Task: estimate the r2SCAN meta-GGA result for TlMgPS₄ in P2₁/m.
Answer: hole effective mass along b 0.64 m_0, effective hole mass 2° away from the [101] direction 7.5 m_0 and hole effective mass at 21° from the a axis 9.7 m_0

Q: What does r2SCAN meta-GGA give for Rb₃MoN₃ in Cmcm?
A: The hole effective mass along the c axis is 4.3 m_0, the hole effective mass along b is 6.7 m_0 and the effective mass of holes in the a direction is 12 m_0.

Q: What does r2SCAN+rVV10 give for C₉H₁₁NO₅ in P2₁?
A: The valence-band hole effective mass at an angle of 3° to c is 2.2 m_0, the hole effective mass along b is 4.5 m_0 and the m* of holes at 3° from the normal to (100) is 18 m_0.

Q: What does r2SCAN+U+rVV10 give for TlNiVBr₆ in C2?
A: The valence-band hole effective mass at an angle of 9° to c is 1.5 m_0, the m* of holes at 9° from the normal to (100) is 4.5 m_0 and the hole effective mass along b is 8.3 m_0.

Q: What does r2SCAN+rVV10 give for diindium trisulfide (In₂S₃) in Pbam?
A: The effective mass of holes in the a direction is 0.60 m_0, the hole effective mass along b is 1.6 m_0 and the hole effective mass along the c axis is 1.9 m_0.

Task: estimate the r2SCAN meta-GGA result for Na₂PdF₄ in P2₁/c.
Answer: effective mass of holes in the a direction 0.93 m_0 and effective hole mass along the ab-plane normal 24 m_0

Q: What does r2SCAN+U+rVV10 give for CsRbFe₂Cl₈ in C2/m?
A: The m* of holes at 9° from the normal to (100) is 2.1 m_0, the hole effective mass along b is 4.2 m_0 and the valence-band hole effective mass at an angle of 9° to c is 7.4 m_0.

Q: What does r2SCAN+rVV10 give for Hg₃PI₃ in Pm?
A: The hole effective mass along b is 0.80 m_0, the valence-band hole effective mass at an angle of 7° to c is 1.4 m_0 and the m* of holes at 7° from the normal to (100) is 3.8 m_0.

Q: What does r2SCAN meta-GGA give for Li₈PoO₆ in R3̄?
A: The basal-plane hole effective mass is 7.5 m_0 and the hole effective mass along the c axis is 5.2 m_0.

Task: estimate the r2SCAN meta-GGA result for MgCd₂P₂ in P3̄m1.
Answer: basal-plane hole effective mass 0.98 m_0 and hole effective mass along the c axis 0.29 m_0

Task: estimate the r2SCAN meta-GGA result for Li₇O₂Cl₃ in I4/mmm.
Answer: basal-plane hole effective mass 2.2 m_0 and hole effective mass along the c axis 5.2 m_0

Task: estimate the r2SCAN+rVV10 result for K₃AuH₂ in P2₁/m.
Answer: hole effective mass along b 0.51 m_0, m* of holes at 7° from the normal to (100) 11 m_0 and valence-band hole effective mass at an angle of 7° to c 20 m_0

Q: What does r2SCAN meta-GGA give for LiSn(PO₄)(OH) in P1̄?
A: The hole mass m_h at 6° off the b-axis is 1.5 m_0, the effective hole mass 21° away from the [101̄] direction is 15 m_0 and the m* of holes at 13° from the normal to (100) is 37 m_0.

Task: estimate the r2SCAN+rVV10 result for K2CaThTe4 in P2/m.
Answer: hole effective mass along b 0.56 m_0, hole effective mass at 3° from the a axis 0.97 m_0 and valence-band hole effective mass at an angle of 3° to the reciprocal axis c* 3.1 m_0

Q: What does r2SCAN+rVV10 give for Sr₄SiP₄ in P4₂/nmc?
A: The basal-plane hole effective mass is 0.91 m_0 and the hole effective mass along the c axis is 4.6 m_0.

Task: estimate the r2SCAN+rVV10 result for HgHfS2 in P3m1.
Answer: basal-plane hole effective mass 0.58 m_0 and hole effective mass along the c axis 1.7 m_0

Q: What does r2SCAN meta-GGA give for RbNa₂CrH₆ in Pnnm?
A: The hole effective mass along b is 24 m_0.

Q: What does r2SCAN meta-GGA give for Rb₂TeOF₄ in Cmcm?
A: The hole effective mass along the c axis is 19 m_0, the effective mass of holes in the a direction is 20 m_0 and the hole effective mass along b is 49 m_0.

Q: What does r2SCAN meta-GGA give for Na₃Li₂AtO₆ in C2/m?
A: The effective mass of holes in the a direction is 3.1 m_0 and the hole effective mass along b is 3.7 m_0.

Q: What does r2SCAN+rVV10 give for K₃LaP₂S₈ in P2₁/c?
A: The effective hole mass 2° away from the [101̄] direction is 0.53 m_0, the [101] hole mass is 2.9 m_0 and the hole effective mass along b is 22 m_0.

Task: estimate the r2SCAN meta-GGA result for Sm₃NiGaS₇ in P6₃.
Answer: basal-plane hole effective mass 2.0 m_0 and hole effective mass along the c axis 4.2 m_0

Q: What does r2SCAN meta-GGA give for potassium yttrium polyphosphate (KYP₄O₁₂) in C2/c?
A: The valence-band hole effective mass at an angle of 3° to c is 3.3 m_0 and the m* of holes at 3° from the normal to (100) is 33 m_0.

Q: What does r2SCAN meta-GGA give for Ca₂AlTaO₆ in I4/m?
A: The basal-plane hole effective mass is 3.0 m_0 and the hole effective mass along the c axis is 1.2 m_0.

Q: What does r2SCAN+U+rVV10 give for Rb₂MnBrCl₅ in I4mm?
A: The basal-plane hole effective mass is 2.1 m_0 and the hole effective mass along the c axis is 0.98 m_0.

Task: estimate the r2SCAN+rVV10 result for C10H9BrRu in P21/m.
Answer: hole effective mass along b 11 m_0, hole effective mass at 15° from the a axis 19 m_0 and valence-band hole effective mass at an angle of 15° to the reciprocal axis c* 36 m_0

Q: What does r2SCAN+rVV10 give for CsHoZnTe₃ in Cmcm?
A: The effective mass of holes in the a direction is 0.18 m_0, the hole effective mass along the c axis is 1.2 m_0 and the hole effective mass along b is 2.5 m_0.

Task: estimate the r2SCAN meta-GGA result for strontium gallate (SrGa₂O₄) in P2₁.
Answer: effective hole mass 2° away from the [101̄] direction 4.4 m_0, effective hole mass 28° away from the [101] direction 8.0 m_0 and hole effective mass along b 8.6 m_0

Task: estimate the r2SCAN meta-GGA result for Rb2Th(AsO4)2 in P21/c.
Answer: valence-band hole effective mass at an angle of 6° to c 16 m_0, hole effective mass along b 24 m_0 and m* of holes at 6° from the normal to (100) 34 m_0

Task: estimate the r2SCAN+rVV10 result for Li2BeBr4 in I-42m.
Answer: basal-plane hole effective mass 3.4 m_0 and hole effective mass along the c axis 6.8 m_0

Task: estimate the r2SCAN+rVV10 result for BaGa2Se4 in Cccm.
Answer: hole effective mass along b 0.76 m_0, effective mass of holes in the a direction 1.1 m_0 and hole effective mass along the c axis 1.2 m_0

Q: What does r2SCAN+rVV10 give for K₂SBr₂Cl₄ in I4/m?
A: The basal-plane hole effective mass is 3.0 m_0 and the hole effective mass along the c axis is 0.75 m_0.

Q: What does r2SCAN+rVV10 give for Ca₃MgBr₈ in R3̄m?
A: The basal-plane hole effective mass is 2.9 m_0 and the hole effective mass along the c axis is 0.58 m_0.